First-principles data

Within r²SCAN+rVV10, the band of the bend of OH bonded to Si (mixed with the Si-O stretch of OH bonded to Si; motion of the slab's own bonds; 5 modes per cell) at the reacting site after the step Zr-O-H* + HfCl4 → Zr-O-HfCl3* + HCl (earlier: ZrCl4 binds at O-H and loses Cl as HCl, then H2O replaces the grafted group's Cl with OH, releasing HCl (three times)) on α-cristobalite SiO2(101) with 4.9 single silanols per nm² (1.6 nm² cell) (remark: the product may have lower forms) is found to have a portion of the band attributable to the stated motion of 53 %.